Simulation summary

## orthorhombic BaSrPdPt (space group Amm2, orthorhombic)
r²SCAN results
plasma frequency: 1.00 eV
root mean square (RMS) electron velocity on the Fermi surface: 3.53 ×10⁵ m/s
electrical resistivity times electron MFP: 201 ×10⁻¹⁶ Ω m²
ω_p,min: 0.59 eV
highest plasma frequency ω_p in any direction: 1.48 eV
resistivity–mean free path product along the best axis: 92.5 ×10⁻¹⁶ Ω m²

## triclinic Ni7Pd2As2 (space group P-1, triclinic)
r²SCAN results
plasma frequency: 2.53 eV
root mean square (RMS) electron velocity on the Fermi surface: 2.10 ×10⁵ m/s
electrical resistivity times electron MFP: 17.5 ×10⁻¹⁶ Ω m²
ω_p,min: 2.02 eV
highest plasma frequency ω_p in any direction: 2.83 eV
resistivity–mean free path product along the best axis: 14.0 ×10⁻¹⁶ Ω m²

## orthorhombic TlFeUSe3 (space group Cmcm, orthorhombic)
r²SCAN+rVV10 results
plasma frequency: 1.68 eV
root mean square (RMS) electron velocity on the Fermi surface: 2.39 ×10⁵ m/s
electrical resistivity times electron MFP: 45.9 ×10⁻¹⁶ Ω m²
ω_p,min: 0.58 eV
highest plasma frequency ω_p in any direction: 2.17 eV
resistivity–mean free path product along the best axis: 27.5 ×10⁻¹⁶ Ω m²

## tetragonal Pd8Ga2P (space group P4/mmm, tetragonal)
r²SCAN results
plasma frequency: 3.57 eV
root mean square (RMS) electron velocity on the Fermi surface: 4.96 ×10⁵ m/s
electrical resistivity times electron MFP: 20.7 ×10⁻¹⁶ Ω m²
ω_p,min: 3.05 eV
highest plasma frequency ω_p in any direction: 3.81 eV
resistivity–mean free path product along the best axis: 18.4 ×10⁻¹⁶ Ω m²

## tetragonal Ba2Pt4SnAs3 (space group P-4m2, tetragonal)
r²SCAN results
plasma frequency: 3.92 eV
root mean square (RMS) electron velocity on the Fermi surface: 4.62 ×10⁵ m/s
electrical resistivity times electron MFP: 16.1 ×10⁻¹⁶ Ω m²
ω_p,min: 2.49 eV
highest plasma frequency ω_p in any direction: 4.46 eV
resistivity–mean free path product along the best axis: 12.8 ×10⁻¹⁶ Ω m²

## cubic TaMoCo4 (space group F-43m, cubic)
r²SCAN results
plasma frequency: 3.39 eV
root mean square (RMS) electron velocity on the Fermi surface: 2.85 ×10⁵ m/s
electrical resistivity times electron MFP: 12.8 ×10⁻¹⁶ Ω m²
spin polarization P of the electric current: 22 %

## Zr3Co2Al5 (space group P4/mbm)
r²SCAN results
plasma frequency: 2.18 eV
root mean square (RMS) electron velocity on the Fermi surface: 2.49 ×10⁵ m/s
electrical resistivity times electron MFP: 28.2 ×10⁻¹⁶ Ω m²
ω_p,min: 1.83 eV
highest plasma frequency ω_p in any direction: 2.74 eV
resistivity–mean free path product along the best axis: 19.1 ×10⁻¹⁶ Ω m²

## Ru2SnSi (space group P4/mmm)
r²SCAN results
plasma frequency: 5.22 eV
root mean square (RMS) electron velocity on the Fermi surface: 7.37 ×10⁵ m/s
electrical resistivity times electron MFP: 14.3 ×10⁻¹⁶ Ω m²
ω_p,min: 4.42 eV
highest plasma frequency ω_p in any direction: 5.57 eV
resistivity–mean free path product along the best axis: 12.6 ×10⁻¹⁶ Ω m²

## tetragonal Y5Mg4Zr (space group P4/mmm, tetragonal)
r²SCAN results
plasma frequency: 2.38 eV
root mean square (RMS) electron velocity on the Fermi surface: 2.83 ×10⁵ m/s
electrical resistivity times electron MFP: 26.9 ×10⁻¹⁶ Ω m²
ω_p,min: 2.19 eV
highest plasma frequency ω_p in any direction: 2.47 eV
resistivity–mean free path product along the best axis: 25.1 ×10⁻¹⁶ Ω m²

## tetragonal Ca2Rh3GaGe4 (space group P-4m2, tetragonal)
r²SCAN results
plasma frequency: 4.59 eV
root mean square (RMS) electron velocity on the Fermi surface: 5.29 ×10⁵ m/s
electrical resistivity times electron MFP: 12.9 ×10⁻¹⁶ Ω m²
ω_p,min: 2.72 eV
highest plasma frequency ω_p in any direction: 5.28 eV
resistivity–mean free path product along the best axis: 9.84 ×10⁻¹⁶ Ω m²

## B1 NdP
r²SCAN results
plasma frequency: 1.82 eV
root mean square (RMS) electron velocity on the Fermi surface: 6.29 ×10⁵ m/s
electrical resistivity times electron MFP: 97.5 ×10⁻¹⁶ Ω m²

## Hf3Ru4Zn (space group P4/mmm)
r²SCAN results
plasma frequency: 4.92 eV
root mean square (RMS) electron velocity on the Fermi surface: 5.91 ×10⁵ m/s
electrical resistivity times electron MFP: 12.7 ×10⁻¹⁶ Ω m²
ω_p,min: 4.90 eV
highest plasma frequency ω_p in any direction: 4.93 eV
resistivity–mean free path product along the best axis: 12.0 ×10⁻¹⁶ Ω m²